| compound | theory | remark | calculated Tauc gap [eV] | refractive index at 633 nm |
|---|---|---|---|---|
| glassy Ta2O5–HfO2–Y2O3 (48.4 mol% Ta2O5, 41.3 mol% HfO2, 10.3 mol% Y2O3) | r2SCAN with HSE06's shift | a learned potential made the glass | 4.767 | 2.073 |
| glassy TiO2–SiO2–Ta2O5 (50.9 mol% TiO2, 33.5 mol% SiO2, 15.6 mol% Ta2O5) | r2SCAN with HSE06's shift | a learned potential made the glass | 4.399 | 2.021 |
| glassy Si0.82Al0.18O0.47N0.96 | r2SCAN with HSE06's shift | a learned potential made the glass | 4.999 | 1.894 |
| glassy Al2O3–ZrO2–La2O3–HfO2 (19.9 mol% Al2O3, 39.7 mol% ZrO2, 17.1 mol% La2O3, 23.3 mol% HfO2) | r2SCAN with HSE06's shift | a learned potential made the glass | 5.360 | 2.005 |
| glassy Al2O3–SiO2–K2O (36.7 mol% Al2O3, 56.1 mol% SiO2, 7.2 mol% K2O) | r2SCAN with HSE06's shift | a learned potential made the glass | 6.051 | 1.531 |
| glassy Si0.86Ba0.14O0.22N1.09 | r2SCAN with HSE06's shift | a learned potential made the glass | 4.490 | 1.934 |
| glassy TiO2–La2O3 (90.1 mol% TiO2, 9.9 mol% La2O3) | r2SCAN with HSE06's shift | a learned potential made the glass | 4.150 | 2.332 |
| glassy ZrO2-HfO2 (molar ratio 63:37) | r2SCAN with HSE06's shift | a learned potential made the glass | 5.080 | 2.169 |